{"formula": "Fm-3m TiN(100) on I4/mmm La2O2Te(103)", "xc": "r²SCAN+rVV10", "remark": "this method failed a lab check: work of separation", "ideal work of separation (W_sep) [J/m^2]": 0.938}
{"formula": "I-42d MgGeAs2(100) on P63/mmc MoTe2(0001)", "xc": "r²SCAN+rVV10", "ideal work of separation (W_sep) [J/m^2]": 0.289, "shortest interatomic distance across the interface [Å]": 3.13, "potential step due to the interface dipole [eV]": 0.194}
{"formula": "WS2(0001) (P63/mmc) on top of GaAsO4(0001) (P3121)", "xc": "r²SCAN+rVV10", "ideal work of separation (W_sep) [J/m^2]": 0.301, "shortest interatomic distance across the interface [Å]": 2.80, "potential step due to the interface dipole [eV]": -0.469}
{"formula": "Si2N2O(110) (Cmc21) on top of Bi2Se3(0001) (R-3m)", "xc": "r²SCAN+rVV10", "ideal work of separation (W_sep) [J/m^2]": 0.495, "shortest interatomic distance across the interface [Å]": 2.47, "potential step due to the interface dipole [eV]": 1.22}